[PBE+D3(BJ)] InSbSe2Te, two-dimensional (2D) nanosheet, 180°-twisted bilayer, Te-on-Se stacking: lattice parameter along the a axis = 4.053 Å, mean NN distance = 2.843 Å, out-of-plane distance between the outermost atoms = 17.10 Å, interlayer separation d (center to center) = 10.36 Å